First-principles data

rev-vdW-DF2 predicts that a single zinc atom on the TiN(111) surface capped by a full NH monolayer at the lattice sites of the next nitrogen layer (remark: the same calculation in r2SCAN+rVV10 missed its lab check on barriers; an idealized termination) has a hopping diffusion barrier E_hop along the lowest-barrier direction of 0.008 eV.
r2SCAN+rVV10 in VASP gives a single Mo adatom on the Mo/Cu(111) surface alloy with 25% Mo in the top layer (remark: not checked against measurements; functionals disagree on its spin; the added element's arrangement is assumed) a hopping diffusion barrier E_hop along the lowest-barrier direction of 0.463 eV.
DFT (PBEsol) gives a Nb adatom on Mo(100) (remark: the same calculation in r2SCAN+rVV10 missed its lab check on barriers) a hopping diffusion barrier E_hop along the lowest-barrier direction of 1.093 eV and an Ea (exchange mechanism, adatom with surface atom) of 1.527 eV.
DFT (PBEsol) predicts that a single S adatom on Os(0001) (remark: the same calculation in r2SCAN+rVV10 missed its lab check on barriers) has a hopping diffusion barrier E_hop along the lowest-barrier direction of 0.614 eV.